{"compound": "3C-SiC", "space_group": "F-43m", "system": "substitutional Cr on the Si site, charge +2, no free-carrier scattering, 1e20 defects/cm³", "method": "HSE06 (partly with r2SCAN force constants) + T-matrix and Boltzmann transport", "remark": "the same calculation in r2SCAN missed its lab check on dopants that give free carriers; the defect's scattering is probably a little low; may not be converged in the phonon mesh; from a small supercell, whose images affect the defect strongly", "LTC at 300 K with the defect modelled solely by changes in interatomic force constants [W/(m K)]": 371}
{"compound": "gas-phase electron-impact dissociative ionization COBr2 + e⁻ → O⁺ + CBr2 + 2e⁻", "method": "ωB97M-V//ωB97X-D3(BJ)", "remark": "not checked against measurements; unsure, as CCSD(T) disagrees", "0 K thermochemical threshold energy [eV]": 21.09}
{"compound": "monoclinic HfO2", "system": "Hf vacancy neighboring substitutional Si on the Hf site, charge -3, spin 1/2, about C1 symmetry, nucleus: Hf with 7 O at 2.04 to 2.24 Å, 2.21 Å from the atom with the most spin", "method": "r2SCAN on HSE06 geometries", "spin-up minus spin-down electron count in the atom's Voronoi cell [electrons]": -0.010}
{"compound": "tetragonal (P42/nmc) ZrO2 with La on 18.8% of the cation sites and compensating vacancies on 4.69% of the O sites", "system": "stress-free, one quasi-random Zr26La6O61 cell", "method": "r2SCAN+rVV10", "remark": "this method missed its lab check; the tetragonal cell is distorted, and is tetragonal only on average; nearer to cubic than to tetragonal", "energy difference from the monoclinic phase, E − E_monoclinic [meV per formula unit]": -106.8}
{"compound": "amorphous InGaZnO4 of low density (4.75 g/cm³)", "system": "In atom (bonded to 4 O; 3.60 Å from the defect) at an O vacancy (charge 0; the missing O was bonded to 1 In, 1 Ga and 2 Zn; nearest metals Zn at 2.1 Å, Ga at 2.2 Å, In at 2.3 Å, Zn at 2.4 Å and Zn at 3.0 Å)", "method": "DFT (r2SCAN)", "remark": "not checked against measurements; a learned potential made the glass; with the core hole its sign may differ", "initial-state In 1s core-level shift (CLS) from the mean In binding energy in the defect-free film [eV]": 0.29, "initial-state chemical shift of the In 1s XPS binding energy from the same atom's defect-free value [eV]": -0.19}
{"compound": "pair of neutral Al and Zr atoms in vacuum", "system": "lowest electronic state found, head-on collision, by centre-of-mass energy", "method": "scalar-relativistic PBE0", "remark": "not checked against measurements", "minimum interatomic separation R_min in a collision at 1 eV [Å]": 1.957, "minimum interatomic separation R_min in a collision at 3 eV [Å]": 1.806, "minimum interatomic separation R_min in a collision at 10 eV [Å]": 1.563, "minimum interatomic separation R_min in a collision at 30 eV [Å]": 1.304, "minimum interatomic separation R_min in a collision at 100 eV [Å]": 1.014, "minimum interatomic separation R_min in a collision at 300 eV [Å]": 0.736}
{"compound": "hexagonal Ru", "space_group": "P63/mmc", "system": "Al_Ru at the (0001) I2 stacking fault", "method": "PBEsol on r2SCAN geometries", "remark": "not checked against measurements; the reference site may not be converged", "ΔE_seg (site adjacent to the fault plane, nearest position, negative = segregation favored) [eV]": -0.413}
{"compound": "CHCHCH adsorbed on Ni/Si-terminated NiSi(111) precovered with 13.0 Si per nm²", "system": "1.16 nm² cell", "method": "rev-vdW-DF2", "q_Bader(ads) [e]": -1.95, "adsorption-induced work function change [eV]": -0.27, "upper end of the adsorbate's harmonic vibrational spectrum [cm^-1]": 3032}
{"compound": "a-Al2O3 (7.2 OH/nm²)", "system": "surface O atom (bonded to H and Al, and to Si of the adsorbate; donating an H bond to Cl; 0.4 Å below the adsorbate-free surface's top heavy atom) beside reacted Si(nPr)Cl3 (split into C3H7Cl2Si (on O) and Cl (with no bond to the surface)), coverage 0.90 per nm²", "method": "PBEsol ΔSCF on r2SCAN+rVV10 geometries", "remark": "its lab check passed, but had no case like this; one small patch, and a learned potential made the glass; the surface is metastable, as it has a lower form; other products may be lower", "O 1s binding energy (referenced to the vacuum level of the adsorbate-free surface, calibrated to one measured line) [eV]": 538.02, "O 1s binding energy shift relative to the substrate peak [eV]": 1.98}
{"compound": "pristine W(110)", "system": "C atom (in CH3Al; bonded to 3 H and Al) of reacted AlMe3 (split into CH3Al (on W) and 2 × CH3 (on W)), coverage 0.88 per nm²", "method": "RPBE ΔSCF on r2SCAN+rVV10 geometries", "remark": "not checked against measurements; other products may be lower", "C 1s binding energy shift relative to C bonded to 3 H and Al in gas-phase trimethylaluminum, with the work function of the adsorbate-free surface added [eV]": -1.23}
{"compound": "amorphous In-Ga-Zn oxide (In:Ga:Zn = 1:1:4)", "system": "Zn atom (bonded to 3 O and 1 H; to 4 O without the defect; 1.73 Å from the defect) at an O vacancy holding one H (charge +1; as H on metal; the missing O was bonded to 1 Ga and 2 Zn; nearest metals Ga at 1.7 Å, Zn at 1.9 Å, Zn at 2.9 Å, Ga at 3.4 Å and Zn at 3.4 Å)", "method": "DFT (r2SCAN)", "remark": "such values missed their lab check; a learned potential made the glass", "⁶⁷Zn quadrupole coupling constant (C_Q) [MHz]": -14.9, "ηQ": 0.50}
{"compound": "the gas-phase reaction NbCl5(NMe3) → NbCl5 + NMe3", "method": "CCSD(T)//PBE0-D3(BJ)", "remark": "not checked against measurements", "reaction enthalpy for bond cleavage at 298 K [kJ mol⁻¹]": 102.2}
{"compound": "Si4O5N2 (amorphous)", "system": "one Ne atom, at one cell's bottleneck, in a ring of 6 Si, 1 N and 5 O atoms, centred 2.07 Å from the nearest atom of the undisturbed glass, closest contact Ne to O 2.35 Å, at the transition state", "method": "r2SCAN+rVV10", "remark": "a learned potential made the glass", "rigid-host harmonic ω_max of the guest [cm^-1]": 320, "2nd highest harmonic frequency of the guest (host atoms fixed) [cm^-1]": 210}
{"compound": "Co", "space_group": "Fm-3m", "system": "free-standing 0.2 nm thick (111) film, 1 atomic layer", "method": "DFT-PBEsol", "remark": "not checked against measurements", "energy ΔE above the bulk crystalline phase (T = 0 K) [eV atom⁻¹]": 1.727, "surface excess energy based on nominal area at 0 K [J/m²]": 2.67}
{"compound": "pair of neutral Al and Rh atoms in vacuum", "system": "lowest electronic state found, head-on collision, by centre-of-mass energy", "method": "scalar-relativistic PBE0", "remark": "not checked against measurements", "minimum interatomic separation R_min in a collision at 1000 eV [Å]": 0.517, "minimum interatomic separation R_min in a collision at 3000 eV [Å]": 0.3479}
{"compound": "gas-phase dissociative electron attachment e⁻ + Ru(EtCp)Et(CO) → RuEt(CO)⁻ + EtCp", "method": "PBE0-D3(BJ)//ωB97X-D3(BJ)", "remark": "not checked against measurements; a ground state's spin is unsure", "0 K thermochemical threshold energy [eV]": 3.24}